First-principles data

| Compound | Space group | Case | Method | Remark | Result |
|---|---|---|---|---|---|
| GaP, doped with 10^16.8 cm⁻³ Mg, grown at 850 °C with anion share 0.8 | - | - | r2SCAN | - | base-10 logarithm of the hole concentration per cm³ 16.79; acceptor depth 0.0392 eV; supersaturation (μ − μ_sat) -0.842 eV |
| LaRu2BeGa2 | P4/mmm | (001) surface | RPBE | on (001), nearest to Be and Ga | dissociative adsorption barrier of gas-phase N₂ (RPBE) 1.67 eV; RPBE activation energy for N₂* dissociation 1.86 eV; RPBE transition-state energy for N₂ dissociation 1.67 eV; dissociative chemisorption energy of N₂ with fragments on neighbouring sites at the RPBE level 0.33 eV |